First-principles data

Calculations on the reaction NH3* + F* → NH2* + HF* on Rh(111) precovered with 6.0 N per nm² (periodic surface cell of 1.01 square nanometres) with RPBE//rev-vdW-DF2 (remark: not checked against measurements; the layer rearranges into a lower form than its reference; the layer has a lower arrangement that the search missed) yield a reaction energy for separately adsorbed reactants and products of 0.40 eV.
With rev-vdW-DF2, we obtain for H₂* + Cl* → HCl* + H* on an Al-terminated Al₃Ta(110) slab (remark: not checked against measurements) a reaction energy for separately adsorbed reactants and products of 1.46 eV.
With optB88-vdW//r2SCAN+rVV10, we obtain for the reaction Mo(CO)6 → Mo(CO)5* + CO* at a full inhibitor layer of hexafluoroacetylacetone (enol) (bound by Hhfac → C5HO2F6* + ½ H2; 2.6 per nm²), less one molecule per cell, on clean (110) facet of Mo (1.54 nm² periodic slab model) (remark: not checked against measurements) a ΔE_rxn (separated reactants → adsorbed products) of -2.76 eV.
With rev-vdW-DF2, we obtain for the reaction Al(CH3CH(CH3)O)Cl* → AlCl* + CH3CH(CH3)O* on Al-terminated γ-TiAl(110) (remark: this method puts whole depositions too far uphill) a reaction energy for separately adsorbed reactants and products of 0.37 eV.
Calculations on the reaction Si-O + NH3 → Si-NH2 + H-O of one molecule with one Si-O bond in silicon oxycarbide (amorphous, 9 at% C, 0 at% H, model formula Si₄₂C₁₀O₆₄) (minimum from a search over such bonds) with rev-vdW-DF2 on r2SCAN+rVV10 geometries (remark: the same calculation in r2SCAN+rVV10 missed its lab check on reaction energies; the glass is a bond-switching model) yield an energy of reaction from the separated gas molecule and glass, negative when energetically favored of -0.77 eV.
Calculations on the reaction SiHF2* → SiF2* + H* on Ru(0001) with r2SCAN+rVV10//rev-vdW-DF2 (remark: not checked against measurements) yield a reaction energy for separately adsorbed reactants and products of -0.03 eV.
With r2SCAN+rVV10//rev-vdW-DF2, we obtain for the elementary step SiHCH₂CHCH₂* → SiCH₂CHCH₂* + H* on the Si-terminated (011) surface of PtSi (axes b < a < c) (remark: not checked against measurements) a reaction energy for separately adsorbed reactants and products of -0.31 eV.
Calculations on the reaction MoO2Cl2 → MoOCl2* + O* at a full inhibitor layer of aniline (bound by aniline → C6H6N* + H*; 4.5 per nm²) on bare C54 TiSi₂(001) surface (1.57 nm² periodic slab model) with optB88-vdW//r2SCAN+rVV10 (remark: not checked against measurements; the slab has a lower form) yield a ΔE_rxn (separated reactants → adsorbed products) of -0.84 eV.
Calculations on the reaction NbH3(cyclo[CCHCHCHCH])(Cp)* → NbH3(Cp)* + cyclo[CCHCHCHCH]* on Si-terminated NbSi2(10-12) with r2SCAN+rVV10//rev-vdW-DF2 (remark: this method puts whole depositions too far uphill; the surface itself rearranges) yield a reaction energy for separately adsorbed reactants and products of -1.24 eV.
With r2SCAN+rVV10, we obtain for the reaction O-Mo(NMe2)3* → O-MoH(NMe2)2* + MeN=CH2 (β-hydride elimination; following O-H* + Mo(NMe2)4 → O-Mo(NMe2)3* + HNMe2; the grafted Mo is bonded to one O of the surface) on hydroxylated α-cristobalite SiO₂(101) with 4.9 single silanols per nm² (1.63 nm² simulation cell) (remark: not checked against measurements) an energy of reaction to the adsorbed products (desorption not included) of 0.50 eV.
With RPBE//rev-vdW-DF2, we obtain for the reaction CH3N(CH2)CH3* → CH3N(CH)CH3* + H* on Cu(111) (remark: not checked against measurements) a reaction energy for separately adsorbed reactants and products of 0.58 eV.
With RPBE//rev-vdW-DF2, we obtain for the cleavage of the N,N'-dimethylacetamidinate ligand from adsorbed AlH(Me-amd) on Al/Sc-terminated Al₃Sc(111) (both fragments remaining adsorbed) (Me-amd: N,N'-dimethylacetamidinate) (remark: this method puts whole depositions too far uphill) a reaction energy for separately adsorbed reactants and products of 1.00 eV.